Computed values

Calculations on Ni2O4Sr (space group P2_1/m) with r2SCAN+U yield an isochoric specific heat at 298 K of 0.498 J/(g K).

With r2SCAN, we obtain for Fe2RbS3 (space group Cmcm) an isochoric specific heat at 298 K of 0.463 J/(g K).

Calculations on Zn4TeSe3 (space group P-43m) with r2SCAN+rVV10 yield an isochoric specific heat at 298 K of 0.303 J/(g K).

Calculations on PbSnTe2 (space group R3m) with r2SCAN+rVV10 yield an isochoric specific heat at 298 K of 0.169 J/(g K).

Calculations on anhydrite (CaSO4) (space group Cmcm) with r2SCAN yield an isochoric specific heat at 298 K of 0.722 J/(g K).